tetragonal Hf3Ga2 (P4/mbm) by HSE03 => calculated band gap 0.00 eV
face-centered cubic gold, uniaxial strain ε = +1.2% along [110] by HSEsol => calculated band gap 0.00 eV; vs experimental value: unstrained Au (Fm-3m): band gap = 0 eV (a metal, no gap)
trigonal ordered Cd0.625Hg0.375S (P3m1), +0.8% (11-20) biaxial strain by PBEsol => calculated band gap 0.20 eV
trigonal Ba3La6CoCu2 (P-31m), ordering with P-31m symmetry, 67% of pairs unlike by vdW-DF3-opt1 => calculated band gap 0.00 eV
monoclinic C3H9ClSn (P21/m) by r²SCAN+rVV10+SOC => calculated band gap 5.11 eV
In8Al2As8BiSb (Pm) by N12 => calculated band gap 0.00 eV
Li8SnGeO8 (Amm2), +3% shear strain between [010] and [001] by evGW@r²SCAN => calculated band gap 6.80 eV
PbHg4S3Se2 (Imm2) by PBEsol (remark: doubtful: the gap is so narrow that the bands may be crossed or inverted) => calculated band gap 0.09 eV
orthorhombic Sb4S2SeTe3 (Imm2) by BEEF-vdW => calculated band gap 0.00 eV
monoclinic NbPtS2Se2 (Cm) by HSE06+D3(BJ) => calculated band gap 0.00 eV
trigonal Hf3B2N (P-3m1), uniaxial strain ε = -1.2% along [0001] by HSE06 => calculated band gap 0.00 eV
tetragonal LiNi2Al (P4/mmm) by r²SCAN+rVV10 => calculated band gap 0.00 eV
orthorhombic Ti2MoAl3 (Cmmm) by mBEEF => calculated band gap 0.00 eV
rhombohedral Na4CaBi2 (R-3m) by PBEsol => calculated band gap 0.00 eV
alpha-diplatinum silicide by HSEsol => calculated band gap 0.00 eV
tetragonal krypton(II) fluoride (P42/mnm), at 4 GPa by rVV10 => calculated band gap 2.11 eV
WCo (Pm-3m) by HSE06 (remark: not the ground state) => calculated band gap 0.00 eV
GaCl2 (Cm) by HSE06 => calculated band gap 4.58 eV
gamma′-tetracobalt nitride, +2% [001] uniaxial strain, lateral dimensions fixed by PBEsol => calculated band gap 0.00 eV
tetragonal ordered In0.6Ga0.4P (P4/mmm) by r²SCAN => calculated band gap 0.00 eV
monoclinic HfPd2Se6 (C2/m), constrained to the PtPd2Se6 lattice by HSE06 => calculated band gap 0.00 eV
hexagonal PtSSe (P63mc) by SCAN+rVV10 => calculated band gap 0.76 eV
rhombohedral InSnSe (R-3m), constrained to the InSnTe lattice by LDA => calculated band gap 0.00 eV
orthorhombic MnFe8Pt2Pd (Amm2), sheared by +2.25% between the [001] and [010] axes by HSE06 (remark: not the ground state) => calculated band gap 0.00 eV